First-principles data

Q: What does HSE06, on the structure from r2SCANh, of the electrons alone, at long wavelengths give for CsRbLuGaO4 (I-4)?
A: The refractive index n (HSE06) is 1.722 and the Δn (HSE06) is 0.024.

Task: estimate the HSE06, on the structure from HSEsol, of the electrons alone, at long wavelengths result for YTa2O5N (Pna2_1, #33).
Answer: refractive index n (HSE06) 2.233 and Δn (HSE06) 0.073

Q: What does HSE06, on the structure from r2SCAN, of the electrons alone, at long wavelengths give for LiTiO(PO4) (Pnma)?
A: The refractive index n (HSE06) is 1.833 and the Δn (HSE06) is 0.151.

Task: estimate the HSE06, on the structure from r2SCAN+rVV10, of the electrons alone, at long wavelengths result for thiospinel CoRh2S4 (Fd-3m, #227).
Answer: refractive index n (HSE06) 3.549 and Δn (HSE06) 0.000

Task: estimate the HSE06, on the structure from r2SCANh, of the electrons alone, at long wavelengths result for Zn3Ti4Mo3O20 (P2/c, #13).
Answer: refractive index n (HSE06) 2.301 and Δn (HSE06) 0.189

Task: estimate the HSE06, on the structure from r2SCAN, of the electrons alone, at long wavelengths result for ordered Sr4BeGe0.5Si2.5B2O14 (P-4, #81).
Answer: refractive index n (HSE06) 1.689 and Δn (HSE06) 0.004

Task: estimate the HSE06, on the structure from r2SCAN+U, of the electrons alone, at long wavelengths result for TiVO3 (R-3, #148).
Answer: refractive index n (HSE06) 2.776 and Δn (HSE06) 0.264

Task: estimate the HSE06, on the structure from r2SCANh, of the electrons alone, at long wavelengths result for LaCdGaTiO6 (Pc, #7).
Answer: refractive index n (HSE06) 2.195 and Δn (HSE06) 0.024